First-principles data

* MnP-type tungsten monophosphide, (1 0 0)-oriented surface, d_slab = 11.4 Å: DFT-PBEsol work function 4.99 eV
* iridium palladium nickel silicide (IrPd2NiSi2) [P3m1, trigonal], (11-20)-oriented surface, d_slab = 4.0 Å: DFT-r2SCAN work function 4.80 eV
* PtPdSe2S2 [P21/c], (010) surface, 8.3 Å film: DFT-PBE work function 5.22 eV
* molybdenum monophosphide, film, in (11-20) orientation,, approx. thickness 10 Å, C instead of the outermost P: DFT-PBE work function 4.07 eV
* TiCu [P-6m2], (11-20) surface, 5.3 Å film: DFT (LDA) work function 3.15 eV
* W2MoSi6 [C222], (001) surface, 6.6 Å film: DFT-PBE work function 4.27 eV
* SbAs [R3m], (11-20) surface, 18.3 Å film: DFT-PBEsol work function 4.50 eV
* TaW intermetallic, film, in (010) orientation,, around 9 Å thick, {110} surface in the parent cubic setting: PW91 work function 4.79 eV
* AuIn2 intermetallic [Fm-3m, cubic], (1 1 1)-oriented surface, d_slab = 3.8 Å: DFT-r2SCAN work function 4.15 eV
* C54 titanium digermanide, (1 0 0)-oriented surface, d_slab = 6.3 Å: DFT (LDA) work function 4.29 eV
* marcasite-type osmium diantimonide, (1 0 0)-oriented surface, d_slab = 11.9 Å: MS2 work function 4.67 eV
* CuPt-ordered Ga2AsSb [R3m], (11-20) surface, 6.3 Å film: DFT-PBEsol work function 4.79 eV
* Ga2TeSe, Sb substituting for Te in a sheet, under +0.5% of biaxial strain in its plane, 25% Sb: DFT-PBE (remark: doubtful) work function 5.64 eV
* yttrium monobromide [P-3m1, trigonal], nanosheet, thickness of 2 layers: r2SCAN+SOC work function 4.51 eV
* hafnium zirconium niobium sulfide (Hf2ZrNb2S10), Sb_S defect (site 6 of 10) in a sheet, 10% Sb-doped: DFT-PBEsol (remark: doubtful) work function 5.40 eV
* hafnium titanium nitride (HfTi2N3) [C2/c, monoclinic], (0 1 0)-oriented surface, d_slab = 13.8 Å: DFT-PBE work function 2.98 eV